First-principles data

Compound; Symmetry; Case; Functional; Remark; Result
Rb12Zn17GeS24; C2, #5; lithium dopant on a zinc site (LiZn); r2SCAN, against HSE06's band edges; -; "energy separation between the deepest defect level and the nearest band edge 1.11 eV; acceptor transition level relative to the valence band maximum 1.11 eV"
Be4PoSe3; I-42m; interstitial H; r2SCAN+rVV10, against HSE06's band edges; -; "energy separation between the deepest defect level and the nearest band edge 0.98 eV; donor energy level below the bottom of the conduction band 1.67 eV; acceptor transition level relative to the valence band maximum 0.98 eV; E_f(H_i⁺, E_F = E_VBM) 1.26 eV"
ZnGaPS; R3m, #160; copper dopant on a zinc site (CuZn); r2SCAN, against HSE06's band edges; -; "energy separation between the deepest defect level and the nearest band edge 0.69 eV; copper acceptor binding energy relative to the top of the valence band 0.69 eV"
CaSc2Te4; P2/m, #10; interstitial hydrogen (H_{i}); r2SCAN+rVV10, against HSE06's band edges; -; "energy separation between the deepest defect level and the nearest band edge 0.32 eV; donor energy level below the bottom of the conduction band 0.32 eV; acceptor transition level relative to the valence band maximum 0.53 eV; E_f(H_i⁺, E_F = E_VBM) 1.17 eV"
CdBeS2; Pca21; P on S's site; r2SCAN+rVV10, against HSE06's band edges; -; "energy separation between the deepest defect level and the nearest band edge 1.36 eV; acceptor transition level relative to the valence band maximum 1.36 eV; classical capture barrier 2.20 eV; peak position of the acceptor luminescence band 1.86 eV"
ordered Hg0.5Cd0.5Te; R3m, #160; interstitial hydrogen (H_{i}); a hydrogen-like model (on r2SCAN+rVV10's band mass); a hydrogen-like estimate; "energy separation between the deepest defect level and the nearest band edge 0.00 eV; donor energy level below the bottom of the conduction band 0.00 eV"
germanium(IV) sulfide; Fdd2, #43; gallium dopant on a germanium site (GaGe); r2SCAN, against HSE06's band edges; -; "energy separation between the deepest defect level and the nearest band edge 1.15 eV; acceptor transition level relative to the valence band maximum 1.15 eV"
Ga4GeSb2Se; I-42m, #121; zinc dopant on a gallium site (ZnGa); r2SCAN+rVV10, against HSE06's band edges; -; "energy separation between the deepest defect level and the nearest band edge 0.07 eV; Zn acceptor level above the valence band maximum 0.07 eV"
chalcopyrite ZnGeP2; I-42d; Li on Zn's site; a hydrogen-like model (on r2SCAN's band mass); a hydrogen-like estimate; "energy separation between the deepest defect level and the nearest band edge 0.03 eV; acceptor transition level relative to the valence band maximum 0.03 eV"
GaAl6Sb7; I-4m2, #119; interstitial hydrogen (H_{i}); r2SCAN+rVV10, against HSE06's band edges; -; "energy separation between the deepest defect level and the nearest band edge 0.55 eV; donor energy level below the bottom of the conduction band 1.03 eV; acceptor transition level relative to the valence band maximum 0.55 eV; E_f(H_i⁺, E_F = E_VBM) 1.38 eV"
LiAgGa2O4; P63/mmc, #194; zinc dopant on a gallium site (ZnGa); r2SCAN, against HSE06's band edges; -; "energy separation between the deepest defect level and the nearest band edge 0.65 eV; acceptor transition level of the dopant relative to the valence-band maximum 0.65 eV"
Ge3I4Br2; P-3m1, #164; tellurium dopant on an iodine site (TeI); r2SCAN+rVV10, against HSE06's band edges; -; "energy separation between the deepest defect level and the nearest band edge 0.52 eV; acceptor transition level of the dopant relative to the valence-band maximum 0.52 eV"
CuAlBr4; P-42c; Se on Br's site; r2SCAN+rVV10, against HSE06's band edges; -; "energy separation between the deepest defect level and the nearest band edge 1.88 eV; acceptor transition level relative to the valence band maximum 1.88 eV; classical capture barrier 3.33 eV"
Nb3TeBrCl6; P3m1, #156; interstitial hydrogen (H_{i}); r2SCAN+rVV10, against HSE06's band edges; -; "energy separation between the deepest defect level and the nearest band edge 0.62 eV; donor energy level below the bottom of the conduction band 0.95 eV; acceptor transition level relative to the valence band maximum 1.44 eV"
Tl3Ga9O2S13; P-6; P on S's site; r2SCAN, against HSE06's band edges; -; "energy separation between the deepest defect level and the nearest band edge 0.82 eV; acceptor transition level of the dopant relative to the valence-band maximum 0.82 eV"
Ba3SrC6; Cm; N on C's site; a hydrogen-like model (on r2SCAN+rVV10's band mass); a hydrogen-like estimate; "energy separation between the deepest defect level and the nearest band edge 0.02 eV; dopant donor level below the CBM 0.02 eV"
HoSeCl; Pmmn; Ca on Ho's site; r2SCAN+rVV10, against HSE06's band edges; 4f levels left out; "energy separation between the deepest defect level and the nearest band edge 0.52 eV; acceptor transition level relative to the valence band maximum 0.52 eV"
α-stannous oxide; -; interstitial hydrogen (H_{i}); a hydrogen-like model (on r2SCAN+rVV10's band mass); a hydrogen-like estimate; "energy separation between the deepest defect level and the nearest band edge 0.01 eV; donor energy level below the bottom of the conduction band 0.01 eV"
K8Ag8Mg8HfSn7O32; P1, #1; palladium dopant on a silver site (PdAg); r2SCAN+rVV10, against HSE06's band edges; -; "energy separation between the deepest defect level and the nearest band edge 0.96 eV; donor energy level below the bottom of the conduction band 2.05 eV; acceptor transition level relative to the valence band maximum 1.98 eV; classical capture barrier 2.10 eV; peak position of the acceptor luminescence band 1.65 eV"
BeGaAlO4; R-3, #148; interstitial fluorine (F_{i}); r2SCAN, against HSE06's band edges; -; "energy separation between the deepest defect level and the nearest band edge 2.15 eV; acceptor transition level relative to the valence band maximum 2.15 eV"
KTlAl2As4S10; P1, #1; germanium dopant on an arsenic site (GeAs); r2SCAN, against HSE06's band edges; -; "energy separation between the deepest defect level and the nearest band edge 1.15 eV; acceptor transition level relative to the valence band maximum 1.15 eV"
Rb5Li4CuMg2Zn3TeS9; Imm2, #44; phosphorus dopant on a sulfur site (PS); r2SCAN+rVV10, against HSE06's band edges; -; "energy separation between the deepest defect level and the nearest band edge 0.22 eV; acceptor transition level of the dopant relative to the valence-band maximum 0.22 eV"
AgGaTeSe; I212121, #24; zinc dopant on a gallium site (ZnGa); a hydrogen-like model (on r2SCAN+rVV10's band mass); a hydrogen-like estimate; "energy separation between the deepest defect level and the nearest band edge 0.04 eV; acceptor transition level of the dopant relative to the valence-band maximum 0.04 eV"
C3S2; Cmce; interstitial H; r2SCAN+rVV10, against HSE06's band edges; -; "energy separation between the deepest defect level and the nearest band edge 1.20 eV; donor energy level below the bottom of the conduction band 1.23 eV; acceptor transition level relative to the valence band maximum 1.65 eV; E_f(H_i⁺, E_F = E_VBM) 0.36 eV"